Simulation summary

HSE06 gives a complex of manganese on the gallium site and a missing nitrogen atom in wurtzite gallium nitride (P6_3mc) (charge +3, spin 2, about Cs symmetry, nucleus: Ga with 4 N at 1.92 to 1.95 Å, 3.26 Å from the atom with the most spin, mean of 2 alike) (remark: the isotropic part lacks core polarization) a ⁶⁹Ga A-tensor eigenvalue of least magnitude of 16.3 MHz, a ⁶⁹Ga principal hyperfine coupling constant (second largest in magnitude) of 16.8 MHz and a largest-magnitude principal value of the ⁶⁹Ga hyperfine tensor of 20.6 MHz.